Simulation summary

formula & symmetry & case & theory & remark & result \\
\hline
ferroelectric orthorhombic hafnium(IV) oxide & - & tantalum–silicon defect pair (TaHf–SiHf), charge -2, spin 1/2, about C1 symmetry, nucleus: Ta with 7 O at 1.99 to 2.34 Å, part of the defect and with the most spin & r2SCAN on HSE06 geometries & the electron may be partly the host's own & Voronoi spin population of the atom 0.690 electrons \\
m-zirconium(IV) oxide & - & fluorine–fluorine defect pair ($\mathrm{F_{i}}$–$\mathrm{F_{O}}$), charge +1, spin 1/2, on the O site with 3 Zr at a mean 2.09 Å, about C1 symmetry, nucleus: F with 1 O at 2.09 Å, 3 Zr at 2.18 to 2.63 Å and 1 F at 2.24 Å, part of the defect, 2.09 Å from the atom with the most spin & DFT-HSE06 & - & Voronoi spin population of the atom 0.126 electrons; s contribution to the site's PAW-sphere spin magnetisation 0.003 electrons; local p-channel spin population (PAW-sphere projection) 0.123 electrons \\
diamond cubic Si & Fd-3m & Se on Si's site next to interstitial Ni, charge +1, spin 1/2, about Cs symmetry, nucleus: Si with 1 Ni at 2.31 Å, 3 Si at 2.34 to 2.36 Å and 1 Se at 2.68 Å, 4.21 Å from the atom with the most spin, mean of 2 alike & r2SCAN on HSE06 geometries & probably depends on the cell's size & Voronoi spin population of the atom 0.084 electrons \\
α-aluminum(III) oxide & - & rhodium interstitial defect ($\mathrm{Rh_{i}}$), charge +1, spin 1, about S6 symmetry, nucleus: Rh with 6 O at 2.15 Å and 2 Al at 2.24 Å, part of the defect and with the most spin & DD-PBE0 on HSE06 geometries & - & Voronoi spin population of the atom 1.536 electrons \\
3C-carborundum & - & gallium atom occupying a silicon lattice site (GaSi), 3C polytype, charge 0, spin 1/2, about C3v symmetry, nucleus: C with 3 Si at 1.86 Å and 1 Ga at 2.11 Å, with the most spin & r2SCAN on HSE06 geometries & - & Voronoi spin population of the atom 0.235 electrons \\
A-lanthanum sesquioxide & - & vacancy–germanium defect pair (VO–GeLa), charge 0, spin 1/2, on the O site with 4 La at a mean 2.39 Å, about Cs symmetry, nucleus: La with 6 O at 2.36 to 2.56 Å, 3.97 Å from the atom with the most spin, mean of 2 alike & PBEsol on HSE06 geometries & this charge is never the stable one & Voronoi spin population of the atom 0.039 electrons \\
alpha-quartz silicon(IV) oxide & #154 & copper–gallium defect pair ($\mathrm{Cu_{i}}$–$\mathrm{Ga_{Si}}$), charge +1, spin 1/2, about C1 symmetry, nucleus: Ga with 4 O at 1.74 to 1.91 Å, part of the defect, 2.8 Å from the atom with the most spin & PBEsol on HSE06 geometries & - & Voronoi spin population of the atom -0.001 electrons \\
gallium monoarsenide & - & sulfur–gallium defect pair (SAs–GaAs), charge 0, spin 1/2, about C1 symmetry, nucleus: Ga with 1 Ga at 2.43 Å and 3 As at 2.46 to 2.51 Å, 2.43 Å from the atom with the most spin & PBEsol on HSE06 geometries & sensitive to the k-mesh & Voronoi spin population of the atom 0.055 electrons \\
cubic yttrium sesquioxide & - & aluminum atom occupying an yttrium lattice site (AlY), charge +2, spin 1, on the Y site with 6 O at a mean 2.28 Å, about C2 symmetry, nucleus: Y with 6 O at 2.24 to 2.37 Å, 4.96 Å from the atom with the most spin, mean of 2 alike & DFT-HSE06 & - & Voronoi spin population of the atom 0.002 electrons; local p-channel spin population (PAW-sphere projection) 0.003 electrons; integrated d spin density inside the atomic PAW sphere 0.001 electrons; N$_f$↑ − N$_f$↓ in the atom's PAW sphere 0.001 electrons \\
rutile TiO2 & P42/mnm & Mn on Ti's site, charge +1, spin 2, about C1 symmetry, nucleus: Mn with 6 O at 1.86 to 1.96 Å, part of the defect and with the most spin & DD-PBE0 on HSE06 geometries & a lower, rearranged state exists & Voronoi spin population of the atom 2.760 electrons \\
hafnium zirconate & #7 & titanium–scandium defect pair (TiHf–ScHf), polar orthorhombic phase, Hf and Zr in alternate (001) planes, charge 0, spin 1/2, about C1 symmetry, nucleus: Zr with 7 O at 2.02 to 2.29 Å, 2.28 Å from the atom with the most spin & r2SCAN on HSE06 geometries & a lower, rearranged state exists & Voronoi spin population of the atom -0.008 electrons \\
aluminium nitride & - & yttrium–scandium defect pair (YAl–ScAl), charge -1, spin 1/2, about C1 symmetry, nucleus: Sc with 4 N at 2.04 to 2.11 Å, part of the defect and with the most spin & PBEsol on HSE06 geometries & - & Voronoi spin population of the atom 0.288 electrons \\
zircon-type hafnium(IV) silicate & - & iron atom occupying a hafnium lattice site (FeHf), charge 0, spin 3, about C1 symmetry, nucleus: Fe with 6 O at 1.99 to 2.14 Å, part of the defect and with the most spin & DD-PBE0 on HSE06 geometries & the ground state is unsure & Voronoi spin population of the atom 4.376 electrons \\
zincblende SiGe & - & tantalum atom occupying a silicon lattice site (TaSi), an ordered alloy, charge 0, spin 1/2, about D2d symmetry, nucleus: Ge with 4 Si at 2.39 to 2.40 Å, 6.07 Å from the atom with the most spin, mean of 8 alike & PBEsol on HSE06 geometries & - & Voronoi spin population of the atom 0.003 electrons \\
rutile SnO2 & P42/mnm & Ga on Sn's site next to Ga on Sn's site, charge -1, spin 1/2, about Cs symmetry, nucleus: Sn with 6 O at 2.04 to 2.18 Å, 2.18 Å from the atom with the most spin & DFT-HSE06 & - & Voronoi spin population of the atom -0.006 electrons; s contribution to the site's PAW-sphere spin magnetisation -0.004 electrons; local p-channel spin population (PAW-sphere projection) -0.007 electrons; integrated d spin density inside the atomic PAW sphere -0.002 electrons; N$_f$↑ − N$_f$↓ in the atom's PAW sphere 0.001 electrons \\
indium monophosphide & - & platinum atom occupying an indium lattice site (PtIn), charge +1, spin 1, about Cs symmetry, nucleus: P with 1 Pt at 2.35 Å and 3 In at 2.59 to 2.63 Å, 2.35 Å from the atom with the most spin, mean of 2 alike & r2SCAN on HSE06 geometries & the ground state is unsure & Voronoi spin population of the atom 0.200 electrons \\